Simulation summary

* YMg16Al12 (space group R3m): DFT-r2SCAN volume 19.9 Å^3/atom
* Ir5Zn (space group P4/mmm): DFT-r2SCAN volume 14.1 Å^3/atom